Simulation summary

a free-standing (100) film of 6 cation layers cut from polar orthorhombic (Pca21) HfO2 (polar axis c, 1×2 cell, bare, doped with 2 In for Hf and 1 O vacancy per 51 Å² cell, dopants in the second cation layer) was studied in r²SCAN+rVV10 (remark: not checked against measurements), where its doping energy per In atom, bixbyite In2O3 source and m-HfO2 sink equals 0.720 eV per In and its Δ(E_vac,near − E_vac,far) on doping (faces near to and far from the dopants) equals -0.38 eV.